DFT results

We ran HSE06 on a learned potential's paths on Sr vacancy migration in orthorhombic SZO [Pnma] (ion charge: 2, path: the easiest) and found that its migration energy ΔE_m is 3.16 eV. When H_i migration in diamond-cubic germanium (q=-1) is calculated with hybrid DFT (HSE06), the migration barrier in all three dimensions is 0.64 eV.